First-principles data

Hf2ScN3 [P-3m1] was studied in Eliashberg theory (on r2SCAN's linear response, with PBEsol's spin-orbit correction), where its ξ0 (clean limit, r2SCAN + any SOC correction) equals 185 nm, its product λ⟨ω²⟩ of EPC constant and mean square phonon frequency in r2SCAN, with any SOC correction equals 1018 meV² and its logarithmic average phonon frequency ω_log in r2SCAN, including any spin-orbit correction equals 29.6 meV.
Within r2SCAN, a (11-20)-oriented surface of wurtzite InP is found to have a surface energy of 0.6 J m⁻². Experiment gives InP (F-43m) a surface energy of 0.86 J/m² (single crystal, (110) face, indentation bend fracture).
sulvanite Cu3NbSe4 [P-43m] was studied in r2SCAN, where its formation energy from the elements equals -0.6 eV per atom.
InRhSc4 [F-43m] (wavelength: 633, thickness: 10) was studied in PBEsol, where its average 400–700 nm optical absorption per particle volume for a small spherical nanoparticle in water equals 16.9 μm² per μm³, its average 700–1350 nm optical absorption per particle volume for a small spherical nanoparticle in water equals 5.3 μm² per μm³ and its mean interband contribution to Im ε between 800 and 2500 nm equals 41.0.
ordered Cd0.75Zn0.25Se [P-43m] was studied in TASK, where its theoretical difference between the minimum direct gap and the fundamental gap with the TASK functional equals 0.00 eV.
Zn2Ba2Sb2O [P6_3/mmc] was studied in perturbation theory (r2SCAN), where its high-frequency dielectric constant used as input to AMSET equals 10.6.
Within r2SCAN, iseite (Mo3Mn2O8) is found to have a net magnetic moment μ of 0.0 Bohr magnetons per atom.
A (111)-oriented surface of Cu4Y5La [P4/m] was studied in r2SCAN, where its surface energy equals 1.1 J m⁻².
C2F6 [C2/m] was studied in rev-vdW-DF2, where its net magnetic moment μ equals 0.0 Bohr magnetons per atom.
Within an independent-particle absorption spectrum (r2SCAN, shifted to HSE06's gap), CrLaOTe2 [Pnma] (remark: by direct transitions alone, 0.67 eV above the indirect gap) is found to have an optical absorption edge taken at α = 1 μm⁻¹ of 1.35 eV.
Within r2SCANh, GaTb3O6 [Cmc2_1] (remark: 4f levels left out) is found to have a theoretical minimum direct band gap of 5.34 eV.
HgTeSe2 [C2/m] was studied in r2SCAN+rVV10, where its formation energy from the elements equals -0.1 eV per atom.